Calculated properties

* α-cristobalite SiO2(101) surface with 4.9 Cl atoms per nm², reaction Cl* + Hf(NEtMe)4 → NEtMe* + HfCl(NEtMe)3 (Hf(NEtMe)4 = tetrakis(ethylmethylamido)hafnium), surface cell area 1.63 nm²: ωB97M-V//r2SCAN+rVV10 (remark: not checked against measurements) reaction energy from the separated reactants to the separated products -1.10 eV, energy of the separated products relative to the separated reactants, with surface annealing -1.21 eV
* hydroxylated m-HfO2(-111) (2.3 terminal OH/nm², 2.3 bridging OH/nm²), reaction BuSH → SBu* + H* (by S-H scission; BuSH = butanethiol), surface cell area 1.31 nm²: HSE06-D3(BJ)//r2SCAN+rVV10 (remark: not checked against measurements) energy change of reaction from isolated reactants to adsorbed products -1.35 eV
* bare Ru(0001) slab, reaction MeSO3H → O3SMe* + H* (by O-H scission; MeSO3H = methanesulfonic acid), surface cell area 1.01 nm²: RPBE//r2SCAN+rVV10 (remark: not checked against measurements) energy change of reaction from isolated reactants to adsorbed products -1.10 eV
* amorphous WO3 with an OH density of 4.1 nm⁻², as a model of native W oxide, reaction [C2H3O2]* + MoCl5 → Cl* + [C2H3O2]MoCl4 at a full inhibitor layer of acetic acid (bound by AcOH + OH* → C2H3O2* + H2O; 3.4 per nm²), surface cell area 1.46 nm²: HSE06-D3(BJ)//r2SCAN+rVV10 (remark: not checked against measurements; one patch of a glass that a learned potential made) energy change of reaction from isolated reactants to adsorbed products -0.84 eV, reaction energy from the separated reactants to the separated products -0.05 eV
* Si0.5Ge0.5(100)-(2×1), with one H on each dimer atom, reaction Ge-H* + PH2(tBu) → Ge-PH2* + isobutane (PH2(tBu) = (tert-butyl)phosphine), 1.22 nm² cell: rev-vdW-DF2//r2SCAN+rVV10 (remark: not checked against measurements; one random arrangement of the alloy) energy change of reaction from isolated reactants to adsorbed products -0.99 eV, reaction energy from the separated reactants to the separated products -0.80 eV, desorption energy E_des of the gas-phase product 0.19 eV
* bare Mo(110) slab, reaction Si(OH)(OtBu)3 → Si(OtBu)3* + OH* (Si(OH)(OtBu)3 = tris(tert-butoxy)(hydroxy)silane) at a full inhibitor layer of (dimethylamino)trimethylsilane (bound by SiMe3(NMe2) → SiC5H14N* + ½ H2; 2.0 per nm²), less one molecule per cell,, surface cell area 1.54 nm²: rev-vdW-DF2//r2SCAN+rVV10 (remark: not checked against measurements) energy change of reaction from isolated reactants to adsorbed products -1.00 eV
* bare Pt(111) slab, reaction Ru(acac)2(CO)2 → Ru(acac)(CO)2* + acac* (Ru(acac)2(CO)2 = bis(acetylacetonato)dicarbonylruthenium), surface cell area 1.67 nm²: optB88-vdW//r2SCAN+rVV10 (remark: not checked against measurements; its electronic state is in doubt) energy change of reaction from isolated reactants to adsorbed products -2.31 eV
* clean (100)-oriented TiN surface, reaction RuCpEt(CO)2 → Ru(C5H5)(CO)2* + Et* (RuCpEt(CO)2 = dicarbonyl(cyclopentadienyl)(ethyl)ruthenium) at a full inhibitor layer of bis(dimethylamino)dimethylsilane (bound by SiMe2(NMe2)2 → SiC4H12N* + C2H6N*; 1.1 per nm²), less one molecule per cell,, surface cell area 1.78 nm²: r2SCAN+rVV10 (remark: not checked against measurements) energy change of reaction from isolated reactants to adsorbed products -2.00 eV
* bare W(110) slab, reaction MoCl5 → MoCl4* + Cl* at a full inhibitor layer of octylphosphonic acid (bound by OctPO3H2 → PC8H18O3* + ½ H2; 5.4 per nm²), surface cell area 1.48 nm²: r2SCAN+rVV10 (remark: not checked against measurements; includes a rearrangement of the surface; the inhibitors move aside, over an unknown barrier) energy change of reaction from isolated reactants to adsorbed products -1.85 eV
* bare C54-phase TiSi2(001), reaction Hf(MeCp)2Me(OMe) → Hf(MeCp)2(OMe)* + Me* (Hf(MeCp)2Me(OMe) = methoxo(methyl)bis(methylcyclopentadienyl)hafnium), surface cell area 1.57 nm²: RPBE//r2SCAN+rVV10 (remark: not checked against measurements; its electronic state is in doubt; other bonds change too; the slab has a lower form) energy change of reaction from isolated reactants to adsorbed products 0.01 eV
* bare a-Al2O3, reaction RuCp2 → Ru(C5H5)* + C5H5* (RuCp2 = bis(cyclopentadienyl)ruthenium), surface cell area 1.11 nm²: optB88-vdW//r2SCAN+rVV10 (remark: not checked against measurements; one patch of a glass that a learned potential made) energy change of reaction from isolated reactants to adsorbed products 0.24 eV
* hydroxylated monoclinic ZrO2(-111) with 4.5 bridging OH nm⁻², reaction MoCl5 → MoCl4* + Cl* at a full inhibitor layer of butanal (bound by butanal + H* → C4H9O*; 3.0 per nm²), less one molecule per cell,, surface cell area 1.33 nm²: r2SCAN+rVV10 (remark: not checked against measurements; in the adsorbed product the ligand only bridges to the surface; other bonds change too) energy change of reaction from isolated reactants to adsorbed products -3.31 eV
* amorphous MoO3 slab with a surface OH density of 4.1 per nm², modeling the native oxide on molybdenum, reaction BuPO3H2* → BuPO3H2 at a full inhibitor layer of butylphosphonic acid (bound by BuPO3H2 + OH* → PC4H10O3* + H2O; 3.4 per nm²), surface cell area 1.46 nm²: r2SCAN+rVV10 (remark: this method missed its lab check on layers' densities and losses; one patch of a glass that a learned potential made) energy of reaction to the separated products 2.48 eV
* Ge(100)-(2×1), with one H on each dimer atom, reaction MoOCl4 → MoOCl3* + Cl*, 1.28 nm² cell: rev-vdW-DF2//r2SCAN+rVV10 (remark: not checked against measurements) energy change of reaction from isolated reactants to adsorbed products -0.06 eV
* Si(100)-(2×1), with one NH2 and one H on each dimer, and every NH2 on the same side of the row, reaction N-H* + MoOCl4 → N-MoOCl3* + HCl, 1.18 nm² cell: rev-vdW-DF2//r2SCAN+rVV10 (remark: not checked against measurements; the adsorbed by-product has given its proton to another atom) energy change of reaction from isolated reactants to adsorbed products -1.52 eV, desorption energy E_des of the gas-phase product 1.17 eV
* amorphous Si2N2O surface model with NH2, OH and NH groups at respective areal densities of 1.7, 3.4 and 3.4 nm⁻², reaction O-H* + Ru(PhEt)(Et-chd) → O-Ru(Et-chd)(PhEt·H)* (Ru(PhEt)(Et-chd) = (1-ethyl-1,4-cyclohexadiene)(ethylbenzene)ruthenium), surface cell area 1.18 nm²: optB88-vdW//r2SCAN+rVV10 (remark: not checked against measurements; its edge-sharing tetrahedra may be unusually reactive; one patch of a glass that a learned potential made; the slab has a lower form) reaction energy from the separated reactants to the adsorbed products, with the surface annealed -0.16 eV
* OH-covered wurtzite CoO(0001) (5.7 bridging OH/nm²) as a model for the native oxide on Co, reaction O-[C6H11]* + MoO2Cl2 → O-MoOCl2(O[C6H11])* at a full inhibitor layer of 3-hexyne (bound by hexyne + H* → C6H11*; 2.8 per nm²), less one molecule per cell,, surface cell area 1.40 nm²: HSE06-D3(BJ)//r2SCAN+rVV10 (remark: not checked against measurements; other bonds change too) energy change of reaction from isolated reactants to adsorbed products -0.98 eV
* bare Cu(111) slab, reaction [C7H5O2]* + HfCl4 → Cl* + [C7H5O2]HfCl3* at a full inhibitor layer of benzoic acid (bound by PhCOOH → C7H5O2* + ½ H2; 5.4 per nm²), surface cell area 1.48 nm²: optB88-vdW//r2SCAN+rVV10 (remark: not checked against measurements; a chelated product may be lower; includes a rearrangement of the surface) energy change of reaction from isolated reactants to adsorbed products -0.57 eV
* disordered RuO2 layer on Ru(0001), with 3.8 OH per nm² (a model of ruthenium's native oxide), carrying the product of MoCl5 → MoCl4* + Cl*, reaction MoCl4* + H2 → MoHCl3* + HCl, surface cell area 1.57 nm²: optB88-vdW//r2SCAN+rVV10 (remark: not checked against measurements; its electronic state is in doubt; one patch of a glass that a learned potential made; the precursor's own reaction is doubtful) energy change of reaction from isolated reactants to adsorbed products 0.81 eV, reaction energy from the separated reactants to the separated products 1.60 eV, desorption energy E_des of the gas-phase product 0.78 eV